DFT results

At the transition-state theory on ωB97M-V//r²SCAN+rVV10 level, the reaction MoOF3* + H2 → MoHOF2* + HF on methylated amorphous SiO2 (a model of SiOCH), with 2.8 Si-CH3 and 1.4 OH per nm², carrying the product of O-H* + MoOF4 → O-MoOF3* + HF (1.45 nm² cell, gas at 10 Pa) (remark: not checked against measurements; one patch of a glass that a learned potential made; the reference surface relaxed to a lower form; the slab may have a lower form) shows a log10 of the net rate per site in s⁻¹ at 150 °C, ignoring competing reactions of -16.2, a log10 of the net rate per site in s⁻¹ at 250 °C, ignoring competing reactions of -12.6, a log10 of the net rate per site in s⁻¹ at 350 °C, ignoring competing reactions of -10.2 and a log10 of the net rate per site in s⁻¹ at 450 °C, ignoring competing reactions of -8.5.